DFT results

- ordered WSe₁.₅S₀.₅ [Cm, monoclinic]: PBE+D3(BJ) average distance from S to its 3 nearest neighbors 2.411 angstrom, average distance from Se to its 3 nearest neighbors 2.535 angstrom
- ordered Sb₂Se₂.₅S₀.₅ [Cm, monoclinic]: PBE+D3(BJ) average distance from S to its 3 nearest neighbors 2.681 angstrom, average distance from Se to its 3 nearest neighbors 2.864 angstrom
- Ga₂Al₂Se₅S [Cm, monoclinic]: PBEsol average distance from S to its 3 nearest neighbors 2.444 angstrom, average distance from Se to its 3 nearest neighbors 2.486 angstrom
- Bi₂Sb₂Se₃S₃ [Cm, monoclinic]: PBE+D3(BJ) average distance from S to its 3 nearest neighbors 2.776 angstrom
- WMoS₃O [Amm2, orthorhombic]: r2SCAN average distance from S to its 3 nearest neighbors 2.366 angstrom
- Sn₂Ge₆TeSSe₆ [Cm, monoclinic]: rVV10 average distance from S to its 3 nearest neighbors 2.504 angstrom, average distance from Te to its 3 nearest neighbors 2.828 angstrom
- Ca₂SeSO₆ [Pmn2₁, orthorhombic]: PBE average distance from S to its 3 nearest neighbors 1.559 angstrom
- In₄Sb₄SeSTe₁₀ [P1, triclinic]: PBE+D3(BJ) average distance from S to its 3 nearest neighbors 2.723 angstrom
- Hf₃ZrS₅Se₃ [Cm, monoclinic]: r²SCAN+D3(BJ) average distance from S to its 3 nearest neighbors 2.550 angstrom
- TaNbWSe₅S [Cm, monoclinic]: PBE+D3(BJ) average distance from S to its 3 nearest neighbors 2.443 angstrom, average distance from Se to its 3 nearest neighbors 2.576 angstrom
- HfZr₃Se₄S₄ [C2, monoclinic]: r2SCAN average distance from S to its 3 nearest neighbors 2.577 angstrom, average distance from Se to its 3 nearest neighbors 2.638 angstrom
- Bi₆Sb₂SeSTe₁₀ [P1, triclinic]: PBE+D3(BJ) average distance from S to its 3 nearest neighbors 2.779 angstrom
- ordered MoSe₀.₅S₁.₅ [Cm, monoclinic]: PBE+D3(BJ) average distance from S to its 3 nearest neighbors 2.400 angstrom, average distance from Se to its 3 nearest neighbors 2.524 angstrom
- Co3Ni3Sn4S4 [Cm]: PBEsol average distance from S to its 3 nearest neighbors 2.153 angstrom
- ordered PtS₀.₅Se₁.₅ [P2/m, monoclinic]: PBE+D3(BJ) average distance from S to its 3 nearest neighbors 2.423 angstrom
- PbSO3 [P21/m]: PBEsol average distance from S to its 3 nearest neighbors 1.545 angstrom